BiSbSc2 (No. 156), 2/2 superlattice / mBEEF / average DOS within approximately ±0.4 eV of the Fermi level 0.225 states/eV per atom
SrGeN (P4/nmm) / HSE / C33 243.4 GPa / C44 19.26 GPa / Γ-point frequency of the computational cell's topmost phonon branch 752.5 cm^-1 / Poisson's ratio from the Hill-averaged bulk and shear moduli 0.305 / speed of sound (longitudinal, polycrystalline) 4.624 km s⁻¹ / S-wave velocity of the polycrystalline material 2.448 km s⁻¹
NiAs-type IrSn / LDA (remark: doubtful: it includes the strain energy of another functional's geometry) / E_f -0.1 eV/atom
SSeV (No. 164), 2/2 superlattice / rev-vdW-DF2 / ρ 4.916 g/cm^3 / average nearest-neighbor distance 2.387 angstrom / a 3.241 angstrom / lattice constant c 12.03 angstrom / average bond length from Se to its 3 closest atoms 2.488 angstrom / average bond length from S to its 3 closest atoms 2.337 angstrom